First-principles data

formula; space group; system; theory; remark; result
amorphous SiO2 with 4.1 OH groups/nm²; -; "surface O atom (bonded to H and Si, and to Hf of the adsorbate; donating an H bond to O; 1.2 Å below the adsorbate-free surface's top heavy atom; one of 2 alike) beside intact adsorbed HfBr4, coverage 0.69 per nm²"; r2SCAN ΔSCF on r2SCAN+rVV10 geometries; "its lab check passed, but had no case like this; one small patch, and a learned potential made the glass; the surface is metastable, as it has a lower form"; "O 1s binding energy (referenced to the vacuum level of the adsorbate-free surface, calibrated to one measured line) 539.11 eV; O 1s CLS relative to the substrate component 0.90 eV; initial-state component of the O 1s binding energy shift with respect to the substrate line 0.98 eV; final-state (screening) contribution to the O 1s binding energy shift from the substrate line -0.08 eV"
cubic calcium fluoride; Fm-3m; Cl-for-F substitution (Cl_F), with the pure elements as reservoirs; HSE06; not checked against measurements; "formation energy for E_F in the middle of the band gap 3.72 eV; ground-state defect charge for E_F − E_V = E_g/2 0.00 e; formation energy in the +4 charge state with the Fermi level at the valence band maximum -0.62 eV; formation energy in the +2 charge state with the Fermi level at the valence band maximum 0.32 eV; formation energy in the 0 charge state with the Fermi level at the valence band maximum 3.72 eV"